Calculated properties

Task: estimate the PBEsol result for a CuInP2S6-type monolayer of CuGaP2Se6 at the transition state of uniform reversal with its dipole opposite to the polar form's (the polar form is taken with its dipole pointing up, in an applied vertical field D/ε0, positive upward, atoms held fixed) (remark: not checked against measurements).
Answer: energy relative to its polar form at 2 V/nm 46.91 meV per 10-atom cell